Simulation summary

amorphous SiO<sub>2</sub> with 4.1×10¹⁴ OH/cm², HfCl4 adsorbed on a full inhibitor layer of acetic acid (bound by AcOH + OH* → C2H3O2* + H2O; 3.4 per nm²), 1.45 nm² periodic slab model by HSE06-D3(BJ)//r2SCAN+rVV10 (remark: not checked against measurements; one patch of a glass that a learned potential made; the slab has a lower form) → energy of molecular adsorption, with negative values meaning bound -1.37 eV
amorphous Si<sub>3</sub>N<sub>4</sub> with 4.3 NH<sub>2</sub> and 4.3 NH per 100 Å² of surface, (diisopropylamino)silane adsorbed, 1.16 nm² periodic slab model by rev-vdW-DF2//r2SCAN+rVV10 (remark: not checked against measurements; one patch of a glass that a learned potential made; the slab has a lower form) → energy of molecular adsorption, with negative values meaning bound -0.59 eV
bare tungsten(110), tetrakis(ethylmethylamido)hafnium adsorbed on a full inhibitor layer of aniline (bound by aniline → C6H6N* + ½ H2; 2.0 per nm²), less one molecule per cell,, 1.48 nm² periodic slab model by r2SCAN+rVV10 (remark: not checked against measurements) → energy of molecular adsorption, with negative values meaning bound -2.09 eV
bare ruthenium(0001), HfI4 adsorbed on a full inhibitor layer of acetic acid (bound by AcOH → C2H3O2* + ½ H2; 7.6 per nm²), less one molecule per cell,, 1.57 nm² periodic slab model by optB88-vdW//r2SCAN+rVV10 (remark: not checked against measurements) → energy of molecular adsorption, with negative values meaning bound -0.59 eV